[HSE06] HfO2 [Pca21], Si on Hf's site next to interstitial O, in its lowest form at each charge (remark: not checked against measurements): variation in defect formation energy with Fermi level at the top of the valence band, charge state -2, isotropic volume change of -1.5% = 155 meV, variation in defect formation energy with Fermi level at the top of the valence band, charge state -2, isotropic volume change of +1.5% = -181 meV, ΔE_form (-2% biaxial strain, (001) plane, q = -2, EF at VBM) = -181 meV, ΔE_form (+2% biaxial strain, (001) plane, q = -2, EF at VBM) = -189 meV, ΔEf (q = -2, EF = E_VBM) at -1% strain under uniaxial stress along [100] = -7 meV, ΔEf (q = -2, EF = E_VBM) at +1% strain under uniaxial stress along [100] = -29 meV
[HSE06] diamond cubic Si, Ta interstitial defect (Ta_i), most favourable atomic arrangement for each defect charge (remark: the spin is unsure): variation in defect formation energy with Fermi level at the top of the valence band, charge state +1, isotropic volume change of -1.5% = 85 meV, variation in defect formation energy with Fermi level at the top of the valence band, charge state +1, isotropic volume change of +1.5% = -79 meV, E_f(ε) − E_f(0) for charge state q = +1 with EF at the VBM, biaxial strain ε = -2% in the (001) plane, most favorable orientation = 215 meV, E_f(ε) − E_f(0) for charge state q = +1 with EF at the VBM, biaxial strain ε = +2% in the (001) plane, most favorable orientation = 16 meV, strain-induced shift in formation energy for the lowest-energy defect orientation, uniaxial stress along [110], -1% strain, q = +1, EF = E_VBM = 102 meV, strain-induced shift in formation energy for the lowest-energy defect orientation, uniaxial stress along [110], +1% strain, q = +1, EF = E_VBM = 3 meV
[HSE06] 4H-SiC [P63mc, no. 186], defect pair of a H interstitial defect and C on the Si site (H_i–C_Si), most favourable atomic arrangement for each defect charge (remark: not checked against measurements): variation in defect formation energy with Fermi level at the top of the valence band, charge state -1, isotropic volume change of -1.5% = -28 meV, variation in defect formation energy with Fermi level at the top of the valence band, charge state -1, isotropic volume change of +1.5% = 23 meV, ΔE_form (-2% biaxial strain, (001) plane, q = -1, EF at VBM) = 2 meV, ΔE_form (+2% biaxial strain, (001) plane, q = -1, EF at VBM) = -237 meV, strain-induced shift in formation energy for the lowest-energy defect orientation, uniaxial stress along [100], -1% strain, q = -1, EF = E_VBM = -162 meV, strain-induced shift in formation energy for the lowest-energy defect orientation, uniaxial stress along [100], +1% strain, q = -1, EF = E_VBM = -122 meV